crystal, system, theory, remark, "ΔW_sep per solute atom (Rice-Wang), solute on the Cu fracture surface, negative for embrittlement [eV]", change in work of separation per unit area (solute on the Cu fracture surface) [J m-2]
Ta at the Cu(111)/TaN(0001) coincidence interface with N-terminated WC-type TaN, "area per solute 0.66 nm², supercell with 4:3 surface cells, rotation angle 30°, in-plane strains in TaN of -0.6% and -0.6%", r2SCAN meta-GGA, "this method missed its lab check; an idealized interface, with no sites tried inside the TaN; the two sides sheared, so it depends on the coverage; the fracture surfaces are metastable", 3.01, 0.73